First-principles data

| Compound | Case | Theory | Remark | C_Q (e²qQ/h) of ⁷¹Ga [MHz] | Electric field gradient asymmetry parameter |
|---|---|---|---|---|---|
| amorphous InGaZnO4 cooled from the melt at 270 K/ps | Ga atom (bonded to 4 O; 3.42 Å from the defect) at an O vacancy holding one H (charge +1; as H on metal; the missing O was bonded to 2 In and 1 Ga; nearest metals Ga at 1.5 Å, In at 2.2 Å, In at 2.7 Å, Ga at 3.5 Å and Ga at 3.6 Å) | r²SCAN | such values missed their lab check; a learned potential made the glass | 11.6 | 0.35 |